| Compound | System | Theory | F–H distance (bond broken in the reaction) [angstrom] | Mayer bond index of the F-H bond that the reaction cleaves | Ru-F internuclear distance for the bond formed in going from reactants to products [angstrom] | Ruthenium-fluorine bond order from Mayer analysis for the bond that the reaction forms | Ru-H internuclear distance for the bond formed in going from reactants to products [angstrom] | Ruthenium-hydrogen bond order from Mayer analysis for the bond that the reaction forms |
|---|---|---|---|---|---|---|---|---|
| transition state of the gas-phase oxidative addition Ru(cymene) + HF → RuH(cymene)F | singlet path, step 2 of 2; cymene: p-cymene | ωB97X-D3(BJ) | 1.02 | 0.71 | 2.36 | 0.20 | 1.89 | 0.29 |